According to r²SCAN+rVV10, MgTe (10-10) grown on Te₂SO₇ (110) has a work of separation of 0.610 J/m², a shortest distance across of 1.96 Å and an interface dipole of 0.334 eV.
According to r2SCAN, Mo2Ni6P3 in Pmmn has a density of 8.36 g/cm³, an energy above competing phases of -1 meV/atom, a cohesive energy of 4.97 eV/atom and a states at Fermi level of 0.62 per eV per atom. In experiments on Mo2Ni6P3 (orthorhombic), the density is 7.63 g/cm³ (directly measured density).
At the r²SCAN+rVV10 level, Ti₃InN (100) grown on InSb (100) (remark: this method failed a lab check: work of separation) shows a work of separation of 1.96 J/m².
According to r²SCAN+rVV10 with HSE06 band edges, In (101) deposited on Se (10-10) (remark: this method failed a lab check: a barrier's change between two metals on one substrate) has an electron barrier of 1.23 eV and a hole barrier of 0.349 eV.
According to r²SCAN+rVV10, Ti₂AlC (0001) grown on CaAgP (10-10) has a shortest distance across of 2.52 Å and an interface dipole of 1.38 eV.
At the r²SCAN+rVV10 level, Fd-3m YRh2(111) on P63/mmc SrAgP(0001), fit 2 shows a shortest distance across of 2.24 Å and an interface dipole of -1.06 eV.
According to r²SCAN+rVV10, Pbcn Mo2C(010) on I4/mmm Ba4Sb2O(101) (remark: this method failed a lab check: work of separation) has a work of separation of 1.65 J/m².
According to r²SCAN+rVV10, Au(111) on Ga2O3(01−12) (corundum structure) (remark: this method failed a lab check: a work of adhesion's change between two substrates) has a work of separation of 1.11 J/m², a work of adhesion (at most twice the metal's surface energy) of 1.11 J/m² and a contact angle of 95.3 degrees.
According to r²SCAN+rVV10 with HSE06 band edges, Nb₄AlC₃ (0001) deposited on tetragonal PbTiO₃ (100) (remark: this method failed a lab check: a barrier's change between two metals on one substrate) has an electron barrier of 0.218 eV and a hole barrier of 2.64 eV.
At the r2SCAN level, AlZnSbTe in No. 160 shows a bulk modulus of 52 GPa.
According to HSE06 with spin–orbit coupling, InSb/In0.5Ga0.5Sb on In0.5Ga0.5Sb(001) has an electron barrier from the first layer into the second of -0.0159 eV, a hole barrier from the first layer into the second of 0.140 eV, a computed first layer's gap of 0.117 eV and a computed second layer's gap of 0.241 eV.
According to r²SCAN+rVV10, Pmmn Cu3Al(100) on P42/mnm CoF2(100) has a shortest distance across of 1.77 Å and an interface dipole of -0.857 eV.
At the r²SCAN+rVV10 with HSE06 band edges level, F-43m ZnS(110) on Fm-3m HgF2(110) shows a valence offset (film less substrate) of 2.14 eV and a conduction offset (film less substrate) of 3.06 eV.
At the r²SCAN+rVV10 level, R-3m Ti5Al2C3(0001) on Fd-3m LuIr2(111) shows a work of separation of 5.61 J/m², a shortest distance across of 2.65 Å and a contact potential of -0.665 eV.
At the r²SCAN+rVV10 level, Mg (0001) grown on Zr₂Ni (101), fit 4 shows a work of separation of 2.05 J/m², a shortest distance across of 2.66 Å and a contact potential of 0.280 eV.
At the r²SCAN+rVV10 with HSE06 band edges level, the 2D heterostructure CH/HfSe₂ (remark: unreliable, as it has next to no gap; this method failed a lab check: barrier for holes) shows a hole barrier from the lower sheet into the upper of -0.366 eV.